Calculated properties

a single Zr atom on unsupported monolayer hexagonal BN with a six-atom ring hole passivated by 6 H, one per rim atom (transition state for permeation through the layer) was studied in r2SCAN+rVV10, where its magnitude of z relative to the sheet midplane equals 0.16 Å, its Bader charge on the Zr atom equals 1.09 e, its Hirshfeld spin moment of Zr equals 1.33 μ_B, its total spin magnetic moment equals 2 μ_B, its shortest Zr-H distance equals 1.99 Å and its shortest Zr-N distance equals 2.29 Å.

Ag adatom on free-standing monovacancy graphene (one C atom missing) (adsorbed state, relaxed) was studied in r2SCAN+rVV10 (remark: this method missed its lab check), where its magnitude of z relative to the sheet midplane equals 1.77 Å.

Within rev-vdW-DF2, one Ir atom on free-standing monolayer 1H-TaS2 with two S vacancies, one in each face and as close as they can be (where it lands) (remark: the same calculation in r2SCAN+rVV10 missed its lab check) is found to have a magnitude of z relative to the sheet midplane of 1.18 Å.

Within r2SCAN+rVV10, one Pt atom on a free-standing 1H-MoTe2 monolayer with a top-bottom Te vacancy pair at the closest possible separation (transition state for permeation through the layer) is found to have a magnitude of z relative to the sheet midplane of 1.46 Å, a Bader charge on the Pt atom of -0.75 e, a Hirshfeld spin moment of Pt of 0.05 μ_B, a total spin magnetic moment of 0 μ_B, a shortest Pt-Mo distance of 2.54 Å and an E_def(sheet) of 1.72 eV.

Sc single atom on suspended monolayer h-BN containing a four-atom vacancy cluster (N + 3 nearest neighbours) (transition state for permeation through the layer) was studied in r2SCAN+rVV10, where its magnitude of z relative to the sheet midplane equals 0.00 Å, its Bader charge on the Sc atom equals 2.02 e, its Hirshfeld spin moment of Sc equals 0.01 μ_B, its total spin magnetic moment equals 3 μ_B, its shortest Sc-N distance equals 2.04 Å and its shortest Sc-B distance equals 2.66 Å.

one Ag atom on free-standing monolayer 1H-MoS2 with one Mo vacancy (at the transition state for passing through) was studied in r2SCAN+rVV10, where its magnitude of z relative to the sheet midplane equals 0.00 Å, its Bader charge on the Ag atom equals 0.43 e, its Hirshfeld spin moment of Ag equals 0.05 μ_B, its total spin magnetic moment equals 1 μ_B, its shortest Ag-S distance equals 2.56 Å and its shortest Ag-Mo distance equals 3.07 Å.

Within r2SCAN+rVV10, Li single atom on defective free-standing 1H-WS2 monolayer with one missing W atom (adsorbed state, relaxed) (remark: this method missed its lab check) is found to have a magnitude of z relative to the sheet midplane of 2.52 Å.

Within r2SCAN+rVV10, single Cu atom on freestanding pristine monolayer 1T-PtS2 (adsorbed state, relaxed) (remark: this method missed its lab check) is found to have a magnitude of z relative to the sheet midplane of 2.40 Å.